Simulation summary

| crystal | system | theory | remark | N 1s EB(defective) − EB(pristine) in the initial-state picture for an atom 1.3 Å from the defect centre [eV] | N 1s EB(defective) − EB(pristine) in the initial-state picture for an atom 1.9 Å from the defect centre [eV] | ΔEB(N 1s) relative to the perfect crystal (initial state, mean of 2 atoms 2.7 Å from the defect centre) [eV] | ΔEB(N 1s) relative to the perfect crystal (initial state, mean of 2 atoms 3.0 Å from the defect centre) [eV] | ΔEB(N 1s) relative to the perfect crystal (initial state, mean of 2 atoms 3.3 Å from the defect centre) [eV] | N 1s EB(defective) − EB(pristine) in the initial-state picture for an atom 3.6 Å from the defect centre [eV] |
|---|---|---|---|---|---|---|---|---|---|
| wurtzite aluminum nitride | pair made of a titanium substitutional on aluminum and an yttrium substitutional on aluminum (Ti_Al–Y_Al), q = +1 | DFT (r2SCAN) | such values missed their lab check | 0.86 | 1.29 | 0.00 | 0.94 | 0.62 | 0.11 |